Calculated properties

Task: estimate the r2SCAN meta-GGA result for yttrium scandium selenide (YSc2Se3) (Immm) (remark: metallic, and in good metals electrons carry most of the heat).
Answer: bulk/shear modulus ratio 2.08, longitudinal acoustic velocity 5.14 km s⁻¹, sound velocity vT (shear mode) 2.78 km s⁻¹, Debye sound velocity vD 3.10 km s⁻¹, ΘD 332 K and κL,min 0.77 W/(m K)

Q: What does r2SCAN+U give for calcium zinc manganese oxide (Ca2ZnMnO5) (Cmc21)?
A: The bulk/shear modulus ratio is 1.79, the longitudinal acoustic velocity is 6.30 km s⁻¹, the sound velocity vT (shear mode) is 3.57 km s⁻¹, the Debye sound velocity vD is 3.97 km s⁻¹, the ΘD is 522 K and the κL,min is 1.5 W/(m K).